First-principles data

DFT (r2SCAN) gives YIr<sub>2</sub>Si<sub>2</sub> (yttrium iridium silicide) (space group #139) (remark: not checked against measurements) an Y s contribution to the projected density of states at the Fermi level of 2 %, an Y p-orbital share of the PDOS at E<sub>F</sub> of 1 %, an Y d-state weight in the summed PDOS at E<sub>F</sub> of 32 %, a Si s contribution to the projected density of states at the Fermi level of 2 %, a Si p-orbital share of the PDOS at E<sub>F</sub> of 21 % and a Si d-state weight in the summed PDOS at E<sub>F</sub> of 2 %.
DFT (r2SCAN) gives O-vacancy-assisted migration of O-site C in monoclinic HfO<sub>2</sub> (path: the lowest for long-range travel along one line, charge 0) (remark: not checked against measurements) a migration barrier of 2.79 eV, an activation volume for migration (positive when the barrier increases with pressure) of 12.0 Å^3, a strain derivative of the migration barrier for biaxial strain in the (001) plane (tensile positive) of 58 meV/% and a dE_m/dε (uniaxial stress ∥ [100], tensile ε > 0) of -210 meV/%.
DFT (r2SCAN) gives an O atom (neighbours Ga at 1.93 Å (which has 3 O), Zn at 2.03 Å (4 O), In at 2.19 Å (5 O), In at 2.33 Å (7 O); 2.81 Å from the defect) at an O vacancy (charge +1; the missing O was bonded to 1 In, 1 Ga and 1 Zn; nearest metals Ga at 1.6 Å, In at 2.0 Å, Zn at 2.4 Å, Zn at 3.2 Å and Zn at 3.3 Å) in amorphous In-Ga-Zn oxide (In:Ga:Zn = 1:1:2) (remark: a learned potential made the glass; this form is never the stable one in HSE06) a s-projected atomic spin population (PAW sphere) of 0.005 electrons and an α minus β p-electron population in the atom's PAW sphere of 0.051 electrons.
rev-vdW-DF2 gives the reaction Ru(PF3)5* → Ru(PF3)4* + PF3* on Ru(0001) (remark: this method puts whole depositions too far uphill) a reaction energy relative to isolated adsorbed species, without coadsorbate interactions of -2.85 eV.